DFT results

| formula | system | theory | remark | only stable charge state within the gap of amorphous In3GaZn2O8 [e] |
|---|---|---|---|---|
| gallium substituting for aluminum near the interface of amorphous Al2O3 on amorphous In3GaZn2O8 | at a depth of 0.6 Å in amorphous Al2O3 from interface 2, 5-fold coordinated by O | DFT-r2SCAN | one site in one model; shallow levels aren't counted | 0.00 |